Simulation summary

bare (100)-oriented silicon surface with asymmetric dimers in a primitive (2×2) pattern, surface Si atom (bonded to 3 Si, and to Cl of the adsorbate; 0.4 Å below the adsorbate-free surface's top heavy atom) beside reacted MoO2Cl2 (split into ClMoO2 (on Si) and Cl (on Si)), 0.85 nm⁻² coverage by HSE06 ΔSCF on r2SCAN+rVV10 geometries (remark: its lab check passed, but had no case like this; other products may be lower) -> core-level Si 2p3/2 binding energy (from the vacuum level of the adsorbate-free surface, calibrated to one measured line) 105.13 eV, core-level Si 2p3/2 binding-energy shift (relative to the substrate's own line) 0.84 eV
clean NiSi(010) surface (indexed in Pnma with b as the shortest axis), surface Si atom (bonded to 4 Ni and Si, and to N of the adsorbate; 0.1 Å above the adsorbate-free surface's top heavy atom; one of 2 alike) beside intact adsorbed ZrCp(NMe2)3, 0.44 nm⁻² coverage by PBEsol ΔSCF on r2SCAN+rVV10 geometries (remark: its lab check passed, but had no case like this; the thin slab distorts; the surface is metastable, as it has a lower form; partly dissociated, with a bond stretched by over 18%) -> core-level Si 2p3/2 binding energy (from the Fermi level, calibrated to one measured line) 99.89 eV, core-level Si 2p3/2 binding-energy shift (relative to the substrate's own line) 0.13 eV
clean m-HfO2(001), Si atom (bonded to N and 3 C; Si-N 1.75 Å, Si-C 1.86 to 1.88 Å) of intact adsorbed SiMe3(NHSiMe3), 0.95 nm⁻² coverage by HSE06 ΔSCF on r2SCAN+rVV10 geometries (remark: its lab check passed, but had no case like this; the surface is metastable, as it has a lower form; at best metastable, as a reacted form is lower; a bond of the surface opens) -> core-level Si 2p3/2 binding energy (from the vacuum level of the adsorbate-free surface, calibrated to one measured line) 105.84 eV
bare GaN(10-10), Si atom (in H4Si2; bonded to 2 H and Si, and to N of the surface; one of 2 alike) of reacted Si2H6 (split into H4Si2 (on N) and 2 × H (on Ga)), coverage 1.01 per nm² by HSE06 ΔSCF on r2SCAN+rVV10 geometries (remark: its lab check passed, but had no case like this; other products may be lower) -> core-level Si 2p3/2 binding energy (from the vacuum level of the adsorbate-free surface, calibrated to one measured line) 106.08 eV
clean (10-10) surface of β-Si3N4, surface Si atom (bonded to 3 N, and to N of the adsorbate; 0.4 Å above the adsorbate-free surface's top heavy atom) beside intact adsorbed SiMe3(NMe2), 0.76 nm⁻² coverage by r2SCAN ΔSCF on r2SCAN+rVV10 geometries (remark: its lab check passed, but had no case like this; a bond of the surface opens) -> core-level Si 2p3/2 binding energy (from the vacuum level of the adsorbate-free surface, calibrated to one measured line) 107.88 eV, core-level Si 2p3/2 binding-energy shift (relative to the substrate's own line) 0.49 eV, initial-state part of the Si 2p3/2 shift (relative to the substrate's own line) 0.43 eV, final-state (screening) part of the Si 2p3/2 shift (relative to the substrate's own line) 0.06 eV
clean TiN(100) surface, Si atom (in SiH3; bonded to 3 H, and to 2 Ti of the surface) of the adsorbed product of the step Si2H6 → SiH3* + SiH3*, 0.86 nm⁻² coverage by RPBE ΔSCF on r2SCAN+rVV10 geometries (remark: its lab check passed, but had no case like this; the product may have lower forms) -> core-level Si 2p3/2 binding energy (from the Fermi level, calibrated to one measured line) 99.94 eV
clean Cu(100) surface, Si atom (bonded to 3 C and Cl) of intact adsorbed SiMe3Cl, 0.99 nm⁻² coverage by RPBE ΔSCF on r2SCAN+rVV10 geometries (remark: its lab check passed, but had no case like this; the hole is probably overscreened in this small cell) -> core-level Si 2p3/2 binding energy (from the Fermi level, calibrated to one measured line) 101.54 eV
hydroxylated α-Al2O3(0001) surface with 5.1 terminal and 5.1 bridging OH groups per nm², Si atom (in C3H9Si; bonded to 3 C, and to O of the surface) of the adsorbed product of the step O-H* + SiMe3(NMe2) → O-SiMe3* + HNMe2, 0.73 nm⁻² coverage by HSE06 ΔSCF on r2SCAN+rVV10 geometries (remark: its lab check passed, but had no case like this; the product may have lower forms) -> core-level Si 2p3/2 binding energy (from the vacuum level of the adsorbate-free surface, calibrated to one measured line) 105.75 eV
non-passivated (11-20) surface of 4H-SiC, surface Si atom (bonded to 3 C, and to In of the adsorbate; level with the adsorbate-free surface's top heavy atom) beside reacted InMe3 (split into CH3In (on C and Si), CH3 (on Si) and CH3 (on C)), 0.93 nm⁻² coverage by HSE06 ΔSCF on r2SCAN+rVV10 geometries (remark: its lab check passed, but had no case like this; other products may be lower) -> core-level Si 2p3/2 binding energy (from the vacuum level of the adsorbate-free surface, calibrated to one measured line) 104.87 eV, core-level Si 2p3/2 binding-energy shift (relative to the substrate's own line) -0.70 eV
clean Pt(111) surface, Si atom (in C6H18N3Si; bonded to 3 N, and to Pt of the surface) of reacted SiH(NMe2)3 (split into C6H18N3Si (on Pt) and H (on Pt)), 0.94 nm⁻² coverage by PBEsol ΔSCF on r2SCAN+rVV10 geometries (remark: its lab check passed, but had no case like this; other products may be lower) -> core-level Si 2p3/2 binding energy (from the Fermi level, calibrated to one measured line) 100.99 eV
clean GaAs(110) surface, Si atom (bonded to H and 3 N) of intact adsorbed SiH(NMe2)3, 0.74 nm⁻² coverage by PBEsol ΔSCF on r2SCAN+rVV10 geometries (remark: its lab check passed, but had no case like this) -> core-level Si 2p3/2 binding energy (from the vacuum level of the adsorbate-free surface, calibrated to one measured line) 106.62 eV
bare cubic TaN(100), distorted, Si atom (bonded to 2 H and N, and to N of the surface) of intact adsorbed trisilylamine, coverage 0.65 per nm² by RPBE ΔSCF on r2SCAN+rVV10 geometries (remark: its lab check passed, but had no case like this; the thin slab distorts; the surface is metastable, as it has a lower form; the slab is probably too thin, so it may be 0.4 eV off; at best metastable, as a reacted form is lower; a bond of the surface opens) -> core-level Si 2p3/2 binding energy (from the Fermi level, calibrated to one measured line) 101.49 eV
NH2-terminated α-cristobalite SiO2(101) (4.9 NH2/nm²), Si atom (in Cl5Si2; bonded to 2 Cl and Si, and to N of the surface) of the adsorbed product of the step N-H* + Si2Cl6 → N-Si(SiCl3)Cl2* + HCl (SiCl3 = trichlorosilyl), 0.61 nm⁻² coverage by PBEsol ΔSCF on r2SCAN+rVV10 geometries (remark: its lab check passed, but had no case like this; one of several forms of this termination; the surface is metastable, as it has a lower form; the product may have lower forms) -> core-level Si 2p3/2 binding energy (from the vacuum level of the adsorbate-free surface, calibrated to one measured line) 106.92 eV, core-level Si 2p3/2 binding-energy shift (relative to the substrate's own line) 0.12 eV
bare r-TiO2(110) (rutile phase), Si atom (in C3H9Si; bonded to 3 C, and to O of the surface) of reacted SiMe3Cl (split into C3H9Si (on O) and Cl (on Ti)), 0.87 nm⁻² coverage by PBEsol ΔSCF on r2SCAN+rVV10 geometries (remark: its lab check passed, but had no case like this; other products may be lower) -> core-level Si 2p3/2 binding energy (from the vacuum level of the adsorbate-free surface, calibrated to one measured line) 106.04 eV
clean Cu2O(111) surface, Si atom (in H8NSi3; bonded to 2 H and N, and to O of the surface) of reacted trisilylamine (split into H8NSi3 (on Cu and O) and H (on Cu)), 0.81 nm⁻² coverage by PBEsol ΔSCF on r2SCAN+rVV10 geometries (remark: its lab check passed, but had no case like this; another termination may be more stable; the surface is metastable, as it has a lower form; other products may be lower) -> core-level Si 2p3/2 binding energy (from the vacuum level of the adsorbate-free surface, calibrated to one measured line) 106.63 eV
bare Co(0001), Si atom (bonded to 3 H and N, and to 3 Co of the surface; one of 2 alike) of intact adsorbed trisilylamine, coverage 1.19 per nm² by PBEsol ΔSCF on r2SCAN+rVV10 geometries (remark: its lab check passed, but had no case like this; at best metastable, as a reacted form is lower) -> core-level Si 2p3/2 binding energy (from the Fermi level, calibrated to one measured line) 100.41 eV
clean Ta(110) surface, Si atom (bonded to 2 N and 2 C) of intact adsorbed SiMe2(NMe2)2, 0.81 nm⁻² coverage by PBEsol ΔSCF on r2SCAN+rVV10 geometries (remark: its lab check passed, but had no case like this; at best metastable, as a reacted form is lower) -> core-level Si 2p3/2 binding energy (from the Fermi level, calibrated to one measured line) 102.00 eV